Calculated properties

B6NP5 [P3m1, no. 156] | DFT (PBEsol) | incompressibility: 181 GPa
Ni2CuSi [I4/mmm, no. 139] | r2SCAN meta-GGA (remark: doubtful: two programs disagree under PBEsol) | c-axis lattice parameter: 6.496 Å
ZnCd2S2Se [P1, no. 1] | DFT (PBEsol) (remark: without LO-TO splitting) | highest-frequency Γ mode without LO–TO splitting: 312 cm-1
Au3NbSeS2Te [Cm, no. 8] | HISS | volume per atom: 28 Å³ per atom